First-principles data

HfTiO4 in Pmma, (100) surface, 3.9 Å film / PBEsol / electron affinity 4.36 eV